Relaxed structures from a DFT study of atomic H adsorbed on Si-terminated Mo3Si(110) precovered with 3.7 N(CH3)2 per nm²

They can include metastable forms and reference structures, such as a clean host or a free molecule. Learned potentials proposed many of the starting structures, and made any amorphous part.

A slab (C10H31Mo48N5Si24), relaxed in rev-vdW-DF2 with the first 32 atoms held:
118
Lattice="11.9807 0 0 -3.9936 11.2955 0 0 0 22.5" pbc="T T F"
Si 5.99 0 6
Si 9.984 1.412 6
Si 1.997 2.824 6
Si 5.99 4.236 6
Si -1.997 5.648 6
Si 1.997 7.06 6
Si 5.99 8.472 6
Si -1.997 9.884 6
Mo 0.499 0.706 6.865
Mo 3.494 0.706 6.865
Mo -0.499 3.53 6.865
Mo 8.486 3.53 6.865
Mo 4.493 6.354 6.865
Mo 7.488 6.354 6.865
Mo 0.499 9.178 6.865
Mo 3.494 9.178 6.865
Mo 7.987 0.706 7.729
Mo 5.99 2.118 7.729
Mo 3.994 3.53 7.729
Mo 1.997 4.942 7.729
Mo 0 6.354 7.729
Mo -1.997 7.766 7.729
Mo 7.987 9.178 7.729
Mo 5.99 10.589 7.729
Mo 1.498 2.118 8.594
Mo 10.483 2.118 8.594
Mo 6.489 4.942 8.594
Mo 9.485 4.942 8.594
Mo 2.496 7.766 8.594
Mo 5.491 7.766 8.594
Mo -1.498 10.589 8.594
Mo 1.498 10.589 8.594
Si 0.009 0.001 9.424
Si 3.99 1.41 9.439
Si 7.982 2.838 9.433
Si 0.007 4.24 9.424
Si 7.977 7.047 9.436
Si 3.99 9.881 9.443
Si 3.993 5.662 9.454
Si 0.01 8.454 9.47
Mo 9.44 0.636 10.314
Mo 6.525 0.793 10.334
Mo 5.404 3.462 10.317
Mo 2.585 3.605 10.319
Mo -1.48 6.42 10.34
Mo -2.531 9.08 10.289
Mo 6.551 9.236 10.319
Mo 1.457 6.283 10.372
Mo 2.006 0.707 11.14
Mo -0.005 2.124 11.114
Mo 9.978 3.528 11.137
Mo 5.979 6.358 11.136
Mo 0.006 10.591 11.127
Mo 7.993 4.947 11.16
Mo 4 7.781 11.168
Mo 2.013 9.211 11.173
Mo 7.59 2.211 12.013
Mo 0.369 4.775 11.991
Mo 7.574 10.706 11.982
Mo 8.386 7.654 12.096
Mo -0.461 7.839 12.144
Mo 4.462 10.551 12.055
Mo 4.415 1.985 12.16
Mo 3.575 5.071 12.165
Si -2.053 9.788 12.649
Si 2.062 2.899 12.657
Si 5.924 4.152 12.666
Si 1.903 7.08 12.745
Si 6.049 0.044 12.763
Si 10.002 1.371 12.805
Si 6.032 8.562 12.751
Si 9.962 5.705 12.867
H 0.532 7.654 13.704
N 2.699 6.175 14.133
N 7.176 8.032 14.127
N 5.165 0.906 14.16
H 8.904 3.47 14.337
H 6.495 6.032 14.293
H 4.339 7.489 14.336
H -0.472 10.869 14.254
H 0.293 2.29 14.4
N 10.49 1.185 14.509
H 0.962 4.99 14.498
H 6.86 2.105 14.613
N 9.947 5.273 14.595
H 7.679 10.054 14.566
C 4.123 0.198 14.923
C 6.948 6.815 14.915
C 1.82 5.423 15.041
C 3.659 6.908 14.97
H 4.829 11.274 14.957
C 5.988 1.66 15.118
C -0.315 1.754 15.141
C 9.185 4.167 15.138
C 7.639 9.071 15.061
H -0.963 6.985 15.188
H 7.909 6.452 15.294
H 3.461 0.931 15.417
H 8.651 8.83 15.427
C 9.589 0.579 15.473
H 2.379 4.593 15.507
H 0.312 0.96 15.595
H 5.397 2.48 15.56
H 8.254 4.505 15.639
C -1.503 6.137 15.632
H 4.239 6.191 15.572
H 3.133 7.604 15.654
H 0.586 10.846 15.695
H 1.43 6.089 15.831
H 6.289 7.025 15.777
H 6.347 0.994 15.925
H -0.583 2.462 15.949
H 9.776 3.622 15.895
H 6.951 9.134 15.923
H 9.074 1.344 16.088
H 6.151 11.216 16.164
H -0.813 5.578 16.294
H -2.306 6.541 16.283

A slab (C10H31Mo48N5Si24), relaxed in rev-vdW-DF2 with the first 32 atoms held:
118
Lattice="11.9807 0 0 -3.9936 11.2955 0 0 0 22.5" pbc="T T F"
Si 5.99 0 6
Si 9.984 1.412 6
Si 1.997 2.824 6
Si 5.99 4.236 6
Si -1.997 5.648 6
Si 1.997 7.06 6
Si 5.99 8.472 6
Si -1.997 9.884 6
Mo 0.499 0.706 6.865
Mo 3.494 0.706 6.865
Mo -0.499 3.53 6.865
Mo 8.486 3.53 6.865
Mo 4.493 6.354 6.865
Mo 7.488 6.354 6.865
Mo 0.499 9.178 6.865
Mo 3.494 9.178 6.865
Mo 7.987 0.706 7.729
Mo 5.99 2.118 7.729
Mo 3.994 3.53 7.729
Mo 1.997 4.942 7.729
Mo 0 6.354 7.729
Mo -1.997 7.766 7.729
Mo 7.987 9.178 7.729
Mo 5.99 10.589 7.729
Mo 1.498 2.118 8.594
Mo 10.483 2.118 8.594
Mo 6.489 4.942 8.594
Mo 9.485 4.942 8.594
Mo 2.496 7.766 8.594
Mo 5.491 7.766 8.594
Mo -1.498 10.589 8.594
Mo 1.498 10.589 8.594
Si 0.009 0.001 9.424
Si 3.99 1.41 9.439
Si 7.982 2.838 9.434
Si 0.007 4.24 9.424
Si 7.977 7.047 9.436
Si 3.99 9.881 9.443
Si 3.993 5.662 9.454
Si 0.01 8.454 9.47
Mo 9.44 0.636 10.314
Mo 6.526 0.793 10.333
Mo 5.404 3.462 10.317
Mo 2.585 3.605 10.319
Mo -1.48 6.42 10.34
Mo -2.531 9.08 10.288
Mo 6.551 9.236 10.318
Mo 1.457 6.283 10.373
Mo 2.006 0.707 11.14
Mo -0.005 2.124 11.115
Mo 9.979 3.529 11.137
Mo 5.978 6.358 11.136
Mo 0.006 10.591 11.127
Mo 7.993 4.947 11.16
Mo 3.999 7.781 11.168
Mo 2.013 9.212 11.173
Mo 7.59 2.211 12.013
Mo 0.369 4.775 11.992
Mo 7.573 10.705 11.981
Mo 8.385 7.654 12.096
Mo -0.461 7.84 12.143
Mo 4.462 10.551 12.055
Mo 4.415 1.985 12.16
Mo 3.576 5.071 12.165
Si -2.054 9.788 12.649
Si 2.062 2.899 12.658
Si 5.924 4.152 12.666
Si 1.902 7.081 12.745
Si 6.049 0.044 12.763
Si 10.002 1.37 12.806
Si 6.03 8.561 12.75
Si -2.018 5.708 12.868
H 0.53 7.652 13.703
N 2.698 6.177 14.134
N 7.173 8.03 14.127
N 5.166 0.906 14.16
H 8.928 3.466 14.347
H 6.486 6.032 14.29
H 4.336 7.493 14.337
H -0.472 10.87 14.256
H 0.32 2.233 14.398
N 10.484 1.187 14.513
H 0.963 4.988 14.498
H 6.862 2.105 14.611
N 9.952 5.281 14.597
H 7.677 10.051 14.567
C 4.125 0.199 14.924
C 6.944 6.811 14.912
H 8.792 0.013 14.959
C 1.819 5.425 15.041
C 3.655 6.914 14.971
C -0.315 1.739 15.146
C 5.99 1.66 15.117
C 9.198 4.172 15.144
C 7.634 9.069 15.061
H -0.971 7.003 15.184
H 7.906 6.444 15.286
H 3.463 0.932 15.418
H 8.645 8.826 15.431
C 9.572 0.595 15.477
H 2.379 4.598 15.51
H 0.28 0.939 15.632
H 5.399 2.481 15.559
H 8.261 4.504 15.637
C -1.506 6.154 15.631
H 4.234 6.199 15.577
H 3.127 7.611 15.651
H 0.587 10.847 15.696
H 1.425 6.091 15.828
H 6.291 7.021 15.777
H 6.348 0.994 15.924
H -0.57 2.479 15.929
H 9.79 3.639 15.908
H 6.943 9.134 15.922
H 9.075 1.369 16.096
H 6.122 11.218 16.163
H -0.814 5.603 16.297
H -2.314 6.556 16.278

A slab (C10H31Mo48N5Si24), relaxed in rev-vdW-DF2 with the first 32 atoms held:
118
Lattice="11.9807 0 0 -3.9936 11.2955 0 0 0 22.5" pbc="T T F"
Si 5.99 0 6
Si 9.984 1.412 6
Si 1.997 2.824 6
Si 5.99 4.236 6
Si -1.997 5.648 6
Si 1.997 7.06 6
Si 5.99 8.472 6
Si -1.997 9.884 6
Mo 0.499 0.706 6.865
Mo 3.494 0.706 6.865
Mo -0.499 3.53 6.865
Mo 8.486 3.53 6.865
Mo 4.493 6.354 6.865
Mo 7.488 6.354 6.865
Mo 0.499 9.178 6.865
Mo 3.494 9.178 6.865
Mo 7.987 0.706 7.729
Mo 5.99 2.118 7.729
Mo 3.994 3.53 7.729
Mo 1.997 4.942 7.729
Mo 0 6.354 7.729
Mo -1.997 7.766 7.729
Mo 7.987 9.178 7.729
Mo 5.99 10.589 7.729
Mo 1.498 2.118 8.594
Mo 10.483 2.118 8.594
Mo 6.489 4.942 8.594
Mo 9.485 4.942 8.594
Mo 2.496 7.766 8.594
Mo 5.491 7.766 8.594
Mo -1.498 10.589 8.594
Mo 1.498 10.589 8.594
Si 0.008 -0.001 9.442
Si 7.994 2.822 9.418
Si 0.001 4.222 9.428
Si 3.996 5.664 9.439
Si 7.992 7.058 9.422
Si 3.995 1.412 9.464
Si -0.001 8.486 9.455
Si 3.987 9.873 9.454
Mo 9.461 0.623 10.332
Mo 6.53 0.782 10.329
Mo 5.444 3.471 10.324
Mo 2.564 3.595 10.298
Mo 1.432 6.292 10.319
Mo -1.436 6.444 10.301
Mo -2.542 9.109 10.347
Mo 6.539 9.257 10.311
Mo 2.001 0.701 11.148
Mo 9.991 3.509 11.122
Mo 7.992 4.93 11.126
Mo 6.003 6.339 11.12
Mo -0.01 2.086 11.169
Mo 4.005 7.752 11.185
Mo 1.978 9.19 11.164
Mo -0.013 10.588 11.171
Mo 7.595 2.24 11.987
Mo 0.412 4.798 11.997
Mo 8.409 7.609 12.014
Mo 4.457 2.088 12.142
Mo 3.546 5 12.076
Mo 4.481 10.581 12.117
Mo 7.554 10.674 12.124
Mo -0.441 7.862 12.169
H 3.359 9.028 12.487
Si 6.038 0.103 12.744
Si 2.067 2.904 12.677
Si -1.937 5.711 12.651
Si 1.956 6.934 12.713
Si 6.079 8.536 12.685
Si 6.004 4.217 12.811
Si -2.025 9.823 12.766
Si 9.968 1.381 12.869
N 5.219 0.988 14.152
N 0.973 7.446 14.18
N -3.19 10.293 14.151
H 1.295 1.051 14.313
H 1.629 9.448 14.305
H -0.526 11.122 14.287
H -1.066 3.632 14.412
N 6.11 4.74 14.495
N 9.89 1.814 14.597
H 7.013 2.037 14.593
H 4.065 5.235 14.611
H 0.412 5.435 14.581
H 8.418 8.236 14.564
H 8.134 4.254 14.698
C 0.932 0.229 14.942
C 4.096 0.457 14.927
H 5.169 6.601 14.958
C 1.372 8.615 14.971
H 8.774 0.1 15.086
C 6.11 1.665 15.103
C 5.034 5.503 15.084
C 0.588 6.379 15.118
C 8.433 9.21 15.079
C 10.59 2.932 15.194
C 7.366 4.865 15.194
H 7.736 5.915 15.212
H -0.053 0.503 15.34
H 3.498 1.297 15.312
H 7.429 9.383 15.503
C 9.348 0.899 15.582
H 5.597 2.527 15.555
H -0.346 6.655 15.638
H 2.248 8.386 15.609
H 0.536 8.92 15.621
H 1.62 0.082 15.794
H -0.493 2.609 15.763
H 0.46 11.157 15.788
H 6.415 0.956 15.895
H 9.935 3.478 15.901
H 1.387 6.21 15.865
H -2.808 9.152 15.901
H 10.141 0.419 16.193
H 7.269 4.527 16.246
H 4.942 5.285 16.166
H 8.681 1.433 16.285

A slab (C10H31Mo48N5Si24), relaxed in rev-vdW-DF2 with the first 32 atoms held:
118
Lattice="11.9807 0 0 -3.9936 11.2955 0 0 0 22.5" pbc="T T F"
Si 5.99 0 6
Si 9.984 1.412 6
Si 1.997 2.824 6
Si 5.99 4.236 6
Si -1.997 5.648 6
Si 1.997 7.06 6
Si 5.99 8.472 6
Si -1.997 9.884 6
Mo 0.499 0.706 6.865
Mo 3.494 0.706 6.865
Mo -0.499 3.53 6.865
Mo 8.486 3.53 6.865
Mo 4.493 6.354 6.865
Mo 7.488 6.354 6.865
Mo 0.499 9.178 6.865
Mo 3.494 9.178 6.865
Mo 7.987 0.706 7.729
Mo 5.99 2.118 7.729
Mo 3.994 3.53 7.729
Mo 1.997 4.942 7.729
Mo 0 6.354 7.729
Mo -1.997 7.766 7.729
Mo 7.987 9.178 7.729
Mo 5.99 10.589 7.729
Mo 1.498 2.118 8.594
Mo 10.483 2.118 8.594
Mo 6.489 4.942 8.594
Mo 9.485 4.942 8.594
Mo 2.496 7.766 8.594
Mo 5.491 7.766 8.594
Mo -1.498 10.589 8.594
Mo 1.498 10.589 8.594
Si 0.004 0.008 9.45
Si 3.984 1.401 9.437
Si 4.004 5.653 9.422
Si 7.985 7.061 9.441
Si -0.011 8.485 9.435
Si 3.993 9.876 9.437
Si 7.997 2.816 9.451
Si -0.014 4.233 9.453
Mo 9.452 0.637 10.328
Mo 6.517 0.773 10.343
Mo 5.439 3.444 10.282
Mo 2.55 3.586 10.311
Mo 1.452 6.285 10.312
Mo -1.465 6.429 10.333
Mo -2.579 9.112 10.317
Mo 6.578 9.254 10.319
Mo 1.984 0.71 11.136
Mo 7.991 4.927 11.123
Mo 6.011 6.351 11.14
Mo 4.005 7.761 11.141
Mo 0.003 2.124 11.165
Mo 9.98 3.522 11.214
Mo 1.969 9.186 11.15
Mo -0.003 10.608 11.166
Mo 3.566 5.042 11.974
Mo -0.413 7.848 12.013
Mo 4.42 10.517 12.021
Mo 4.408 2.026 12.102
Mo 7.501 2.148 12.092
Mo 0.459 4.888 12.055
Mo 8.415 7.622 12.157
Mo 7.575 10.727 12.174
H 3.316 8.974 12.477
Si 5.932 4.142 12.634
Si 2.034 2.91 12.747
Si 6.099 8.557 12.663
Si -2.06 9.794 12.67
Si 9.896 1.355 12.771
Si -1.939 5.688 12.768
Si 1.971 6.963 12.809
Si 5.968 0.091 12.882
N 3.184 2.4 14.126
N 10.754 0.514 14.182
N 9.147 6.541 14.165
H 2.584 0.375 14.304
H 0.384 1.867 14.338
H 7.497 5.216 14.251
H 4.402 7.672 14.339
H 0.865 9.174 14.381
N 2.469 6.867 14.515
H 3.638 4.437 14.552
H -1.143 7.743 14.627
H 5.073 10.576 14.592
N 2.006 10.919 14.597
C 3.01 1.178 14.919
C 8.102 5.835 14.923
C -0.261 1.266 14.99
H 0.746 5.756 14.993
H 7.214 1.26 15.118
C 3.617 3.457 15.054
C -2.016 7.296 15.127
C 3.688 7.37 15.117
C 5.938 11.02 15.111
C 1.215 9.852 15.172
H 3.99 0.858 15.29
H 4.633 3.242 15.429
H 7.442 6.567 15.419
C 1.554 6.312 15.497
H 6.538 10.196 15.537
C 6.596 0.485 15.599
H 0.355 0.563 15.571
H -2.612 8.116 15.566
H 11.199 1.945 15.693
H 8.555 5.182 15.694
H 4.167 6.582 15.732
H 0.326 10.229 15.718
H 2.355 1.365 15.789
H 3.509 8.24 15.78
H 9.562 0.364 15.932
H 2.92 3.513 15.91
H -1.662 6.631 15.937
H 1.813 9.274 15.898
H 1.091 7.101 16.124
H 5.832 0.994 16.223
H 2.085 5.62 16.174
H 3.243 11.195 16.287

A slab (C10H31Mo48N5Si24), relaxed in rev-vdW-DF2 with the first 32 atoms held:
118
Lattice="11.9807 0 0 -3.9936 11.2955 0 0 0 22.5" pbc="T T F"
Si 5.99 0 6
Si 9.984 1.412 6
Si 1.997 2.824 6
Si 5.99 4.236 6
Si -1.997 5.648 6
Si 1.997 7.06 6
Si 5.99 8.472 6
Si -1.997 9.884 6
Mo 0.499 0.706 6.865
Mo 3.494 0.706 6.865
Mo -0.499 3.53 6.865
Mo 8.486 3.53 6.865
Mo 4.493 6.354 6.865
Mo 7.488 6.354 6.865
Mo 0.499 9.178 6.865
Mo 3.494 9.178 6.865
Mo 7.987 0.706 7.729
Mo 5.99 2.118 7.729
Mo 3.994 3.53 7.729
Mo 1.997 4.942 7.729
Mo 0 6.354 7.729
Mo -1.997 7.766 7.729
Mo 7.987 9.178 7.729
Mo 5.99 10.589 7.729
Mo 1.498 2.118 8.594
Mo 10.483 2.118 8.594
Mo 6.489 4.942 8.594
Mo 9.485 4.942 8.594
Mo 2.496 7.766 8.594
Mo 5.491 7.766 8.594
Mo -1.498 10.589 8.594
Mo 1.498 10.589 8.594
Si 3.99 1.402 9.429
Si 7.979 2.841 9.435
Si 0.008 4.235 9.412
Si 7.984 7.061 9.448
Si 0.016 8.47 9.448
Si -3.986 11.294 9.417
Si 3.989 5.655 9.467
Si 3.996 9.886 9.456
Mo 9.434 0.645 10.325
Mo 6.556 0.771 10.297
Mo 5.408 3.475 10.328
Mo 2.564 3.628 10.322
Mo -1.451 6.435 10.303
Mo -2.522 9.098 10.335
Mo 6.529 9.255 10.328
Mo 1.457 6.272 10.37
Mo 2.003 0.689 11.122
Mo -0.001 2.105 11.115
Mo 9.981 3.521 11.11
Mo 2.01 9.182 11.145
Mo 7.991 4.948 11.155
Mo 5.992 6.367 11.158
Mo 4.002 7.761 11.152
Mo -0.007 10.566 11.17
Mo 4.402 1.979 12.005
Mo 0.361 4.737 11.99
Mo 7.595 10.717 11.982
Mo 7.551 2.182 12.062
Mo 8.459 7.735 12.086
Mo -0.461 7.843 12.115
Mo 4.465 10.534 12.14
Mo 3.573 5.073 12.293
Si 6.074 0.084 12.681
Si 2.041 2.889 12.661
Si 6.03 4.164 12.687
Si -1.961 5.714 12.682
Si 1.975 7.065 12.728
Si 6.064 8.523 12.736
Si 9.997 1.389 12.803
Si -2.017 9.845 12.865
H 2.735 5.837 13.695
N 0.819 7.458 14.124
N 5.235 9.431 14.133
N 5.002 4.573 14.153
H 5.668 6.569 14.342
H 3.478 8.282 14.272
H 1.29 9.514 14.311
H 2.913 0.806 14.41
N 10.098 1.905 14.489
H 4.501 2.534 14.512
H 0.438 5.393 14.501
H 8.053 2.403 14.593
N -2.092 10.276 14.594
H 7.028 10.485 14.57
H 0.14 1.417 14.698
C 0.938 8.68 14.931
C 4.119 8.895 14.915
H 9.158 3.763 14.965
C 5.37 5.731 14.982
C 0.49 6.355 15.037
C 9.019 2.664 15.077
C 4.622 3.479 15.063
H 8.789 8.552 15.086
C 6.127 10.109 15.082
C 2.603 0.098 15.191
C -0.633 2.015 15.202
H -0.266 3.063 15.247
H -0.048 8.938 15.336
H 3.53 9.734 15.318
H -0.494 6.528 15.505
H 5.612 10.969 15.537
H 3.664 3.712 15.557
H 6.215 5.477 15.65
H 4.507 6.028 15.6
C -2.624 9.356 15.58
H -0.482 11.072 15.744
H 5.407 3.331 15.829
H 1.261 6.267 15.828
H 4.481 8.284 15.763
H 1.633 8.529 15.777
H 1.954 0.634 15.911
H 6.437 9.401 15.873
H 11.241 1.651 16.245
H 8.916 2.434 16.156
H -1.827 8.883 16.191
H -3.294 9.885 16.283

A slab (C10H30Mo48N5Si24), relaxed in rev-vdW-DF2 with the first 32 atoms held:
117
Lattice="11.9807 0 0 -3.9936 11.2955 0 0 0 22.5" pbc="T T F"
Si 5.99 0 6
Si 9.984 1.412 6
Si 1.997 2.824 6
Si 5.99 4.236 6
Si -1.997 5.648 6
Si 1.997 7.06 6
Si 5.99 8.472 6
Si -1.997 9.884 6
Mo 0.499 0.706 6.865
Mo 3.494 0.706 6.865
Mo -0.499 3.53 6.865
Mo 8.486 3.53 6.865
Mo 4.493 6.354 6.865
Mo 7.488 6.354 6.865
Mo 0.499 9.178 6.865
Mo 3.494 9.178 6.865
Mo 7.987 0.706 7.729
Mo 5.99 2.118 7.729
Mo 3.994 3.53 7.729
Mo 1.997 4.942 7.729
Mo 0 6.354 7.729
Mo -1.997 7.766 7.729
Mo 7.987 9.178 7.729
Mo 5.99 10.589 7.729
Mo 1.498 2.118 8.594
Mo 10.483 2.118 8.594
Mo 6.489 4.942 8.594
Mo 9.485 4.942 8.594
Mo 2.496 7.766 8.594
Mo 5.491 7.766 8.594
Mo -1.498 10.589 8.594
Mo 1.498 10.589 8.594
Si 3.982 1.399 9.438
Si 3.999 5.654 9.423
Si 7.983 7.058 9.442
Si -0.007 8.484 9.438
Si 3.998 9.884 9.427
Si 0.004 0.011 9.452
Si 8 2.816 9.456
Si -0.014 4.232 9.457
Mo 9.448 0.631 10.343
Mo 6.514 0.777 10.34
Mo 5.434 3.444 10.284
Mo 2.553 3.587 10.317
Mo 1.451 6.286 10.318
Mo -1.465 6.431 10.337
Mo -2.581 9.109 10.317
Mo 6.58 9.251 10.316
Mo 1.987 0.708 11.136
Mo 7.985 4.93 11.125
Mo 5.998 6.358 11.137
Mo 3.988 7.781 11.122
Mo 1.996 9.182 11.138
Mo 0.004 2.127 11.167
Mo 9.982 3.53 11.215
Mo 0.009 10.599 11.166
Mo 3.565 5.058 11.983
Mo -0.4 7.855 12.015
Mo 4.388 10.474 12.002
Mo 4.417 2.018 12.104
Mo 7.496 2.145 12.092
Mo 0.468 4.904 12.06
Mo 8.404 7.629 12.158
Mo 7.57 10.718 12.169
Si 5.928 4.147 12.633
Si 2.034 2.911 12.745
Si 6.053 8.547 12.655
Si -2.058 9.795 12.667
Si 9.891 1.361 12.762
Si -1.942 5.694 12.767
Si 2.013 7.029 12.811
Si 5.983 0.04 12.875
N 3.19 2.394 14.119
N 10.738 0.49 14.164
H 7.496 5.227 14.25
N 9.146 6.551 14.162
H 2.572 0.374 14.293
H 0.384 1.823 14.327
H 4.302 7.893 14.409
H 0.908 9.154 14.424
N 2.48 6.855 14.523
H 3.649 4.429 14.553
H -1.142 7.75 14.622
H 5.037 10.576 14.573
N 2.003 10.932 14.607
C 3.003 1.173 14.91
C 8.103 5.843 14.922
C -0.268 1.228 14.976
H 0.782 5.689 14.963
H 7.183 1.303 15.093
C 3.627 3.447 15.05
C -2.015 7.305 15.123
C 5.91 11.004 15.091
C 3.672 7.387 15.153
C 1.236 9.858 15.201
H 3.978 0.844 15.284
H 4.642 3.228 15.423
H 7.444 6.575 15.42
C 1.568 6.262 15.483
H 6.498 10.17 15.513
H 0.34 0.514 15.553
C 6.58 0.526 15.591
H 4.268 6.576 15.618
H -2.609 8.125 15.563
H 11.2 1.909 15.682
H 8.557 5.19 15.691
H 0.333 10.225 15.733
H 2.345 1.365 15.777
H 9.546 0.352 15.914
H 2.931 3.5 15.908
H -1.661 6.639 15.932
H 1.842 9.311 15.944
H 3.428 8.113 15.954
H 1.076 7.034 16.11
H 5.809 1.035 16.207
H 2.107 5.579 16.164
H 3.237 11.261 16.289
